compound & space group & system & method & remark & result \\
\hline
ZrTiS4 & P-3m1 & neutral Zr vacancy, 24-atom cell & DFT-LDA & doubtful: the moment doesn't fit the electron count, so bands are partly filled on this k-mesh & total spin moment per cell 1.379 μB; max. atomic spin moment m$_s$ 0.118 μB \\
double perovskite Sr$_2$CaTeO$_6$ & - & N-on-O substitution (site 3 of 3), with 8.33% nitrogen & DFT-LDA & - & total spin moment per cell 1 μB; max. atomic spin moment m$_s$ 0.575 μB \\
SrMg$_2$As$_2$ & #164 & Sb-on-Mg substitution, -3% biaxial strain in the (0001) plane (indexed on the ordered cell), 1 in 12 & HSEsol & doubtful & total spin moment per cell 0.500 μB; max. atomic spin moment m$_s$ 0.066 μB \\
BaMn$_2$Sb$_2$ & #139 & La-on-Ba substitution, 1 out of 5 & DFT (PBE) & doubtful & total spin moment per cell 0.338 μB; max. atomic spin moment m$_s$ 3.652 μB \\
ordered W$_{0.5}$Mo$_{0.5}$O$_3$ & #99 & vanadium-on-W substitution, 1 out of 4 & r2SCAN meta-GGA & doubtful: the cell's symmetry or starting geometry may have kept it from a lower structure & total spin moment per cell 0.111 μB; max. atomic spin moment m$_s$ 0.014 μB \\
ZrSnS$_2$Se$_2$ & #156 & Fe-on-Sn substitution (next to 6 S), 1 out of 6 & DFT-LDA & doubtful: the moment doesn't fit the electron count, so bands are partly filled on this k-mesh & total spin moment per cell 1.56 μB; max. atomic spin moment m$_s$ 1.428 μB \\
KLaC4 & C2 & neutral La vacancy, 24-atom cell & r2SCAN meta-GGA & - & total spin moment per cell 0.999 μB; max. atomic spin moment m$_s$ 0.094 μB \\
ordered Ga$_{0.75}$Al$_{0.25}$P & #25 & neutral Ga vacancy (site 2 of 2), cell size N$_{atoms}$ = 32 & DFT (PBEsol) & doubtful: the moment doesn't fit the electron count, so bands are partly filled on this k-mesh & total spin moment per cell 1.885 μB; max. atomic spin moment m$_s$ 0.153 μB \\
silicon dioxide & #5 & Ag-on-Si substitution (site 2 of 4), with 25% silver & r2SCAN meta-GGA & - & total spin moment per cell 1 μB; max. atomic spin moment m$_s$ 0.354 μB \\
phenacite-type germanium(IV) nitride & - & neutral N vacancy (site 2 of 2), cell size N$_{atoms}$ = 28 & DFT (PBE) & doubtful: the moment doesn't fit the electron count, so bands are partly filled on this k-mesh & total spin moment per cell 0.556 μB; max. atomic spin moment m$_s$ 0.126 μB \\
ordered In$_{1.5}$Al$_{0.5}$O$_3$ & #146 & neutral In vacancy (site 1 of 3), cell size N$_{atoms}$ = 40 & DFT (PBEsol) & - & total spin moment per cell 3 μB; max. atomic spin moment m$_s$ 0.519 μB \\
Li$_4$H$_3$ZnN$_3$ & #44 & C-on-N substitution (site 1 of 2), with 8.33% carbon & PBE+D3(BJ) & - & total spin moment per cell 1 μB; max. atomic spin moment m$_s$ 0.544 μB \\
scheelite strontium tungstate & - & P-on-O substitution, 1 out of 16 & vdW-DF-C09 & - & total spin moment per cell 1 μB; max. atomic spin moment m$_s$ 0.633 μB \\
lithium fluoride & - & neutral F self-interstitial, cell size N$_{atoms}$ = 32 & r2SCAN meta-GGA & - & total spin moment per cell 1 μB; max. atomic spin moment m$_s$ 0.435 μB \\
Zr3GeO8 & I-42m & In substituting for Zr (8-fold site), 1 in 6 & r2SCAN meta-GGA & doubtful & total spin moment per cell 0.999 μB \\
ordered Ga$_{0.25}$Al$_{0.75}$N & #6 & Cd-on-Al substitution (site 1 of 3), 1 out of 12 & DFT-LDA & - & total spin moment per cell 1 μB; max. atomic spin moment m$_s$ 0.441 μB \\
ordered Mg$_{0.5}$Zn$_{0.5}$F$_2$ & #65 & In-on-Zn substitution, 1 out of 4 & PW91 & doubtful: the moment doesn't fit the electron count, so bands are partly filled on this k-mesh & total spin moment per cell 0.506 μB; max. atomic spin moment m$_s$ 0.162 μB \\
Y2Sc2Si2O9F & P1 & middle pair & revPBE & - & total spin moment per cell 2.001 μB; max. atomic spin moment m$_s$ 0.598 μB \\
LuAgV$_4$O$_{12}$ & #2 & neutral vanadium self-interstitial, cell size N$_{atoms}$ = 36 & r2SCAN meta-GGA & - & total spin moment per cell 5 μB; max. atomic spin moment m$_s$ 1.015 μB \\
Ga2AlN3 & Cmc21 & Hg substituting for Al, 1 in 4 & DFT (PBEsol) & doubtful: the moment doesn't fit the electron count, so bands are partly filled on this k-mesh & total spin moment per cell 0.526 μB; max. atomic spin moment m$_s$ 0.120 μB \\
ordered Si$_{0.5}$Ge$_{0.5}$ & #156 & Co-on-Si substitution (site 1 of 3), 1 out of 12 & DFT-LDA & doubtful: the moment doesn't fit the electron count, so bands are partly filled on this k-mesh & total spin moment per cell 0.777 μB; max. atomic spin moment m$_s$ 0.551 μB \\
K$_2$NaGaAs$_2$ & #15 & Pb-on-Ga substitution, 1 out of 4 & DFT (PBEsol) & doubtful & total spin moment per cell 0.194 μB; max. atomic spin moment m$_s$ 0.017 μB \\
In2GaP3 & P3m1 & Cd substituting for In (site 2 of 2), 1 in 8 & DFT (PBE) & doubtful & total spin moment per cell 0.000 μB; max. atomic spin moment m$_s$ 0.000 μB \\
sinoite (disilicon dinitride oxide) & - & neutral N vacancy, cell size N$_{atoms}$ = 30 & DFT (PBEsol) & - & total spin moment per cell 1 μB; max. atomic spin moment m$_s$ 0.051 μB \\